Computed values

Crystal  Symmetry  Theory  450 nm reflectance [%]  550 nm reflectance [%]  633 nm reflectance [%]  650 nm reflectance [%]
HfIrAl  P-62m  r²SCAN  51  51  46  46
tetragonal Zn2Rh5Nb  I4/mmm  r²SCAN  65  65  65  66
rhombohedral PtV3Hf2  R-3m  r²SCAN  54  63  65  65
RuIrPd  P3m1  r²SCAN  73  74  77  77
orthorhombic MoTi  Cmmm  r²SCAN  55  60  63  63
tetragonal AlCu3Se4  I-42m  r²SCAN  9  6  9  20
monoclinic Cu14Tl5Se10  C2/m  r²SCAN  37  37  37  38
cubic AlY7  Fm-3m  r²SCAN  47  55  64  66
orthorhombic Ga4CaSr2  Immm  r²SCAN  41  48  53  53
tetragonal Sn4AuRh  P4/mmm  r²SCAN  54  64  63  63
monoclinic Cu4Bi5S10  C2/m  r²SCAN  43  40  39  38
orthorhombic AlPtZr2  Amm2  r²SCAN  48  48  58  58
tetragonal Al4V2Nb  I4/mmm  r²SCAN  48  53  49  49
tetragonal Fe2CaSi2  I4/mmm  r²SCAN  45  50  50  51
tetragonal SnInCu2Se4  I-42m  r²SCAN+rVV10  26  29  25  23
orthorhombic Ru5MnHf6  Immm  r²SCAN  50  53  53  52
Sc3Au2Zn  P4/mmm  r²SCAN  35  38  47  48
tetragonal Ir3MgLa2Si4  P-4m2  r²SCAN  38  47  51  54
rhombohedral Ga4Cu2PdBa  R-3m  r²SCAN  45  54  58  59
orthorhombic SnCuSbS4  Imma  r²SCAN  42  35  32  31
La5Pd5Au2  C2/m  r²SCAN  41  46  49  50
tetragonal CuPdLaP2  I-4m2  r²SCAN  49  47  45  46
orthorhombic AgSr  Pnma  r²SCAN  61  59  66  66
tetragonal Mo2TaB2  P4/mbm  r²SCAN  52  52  51  53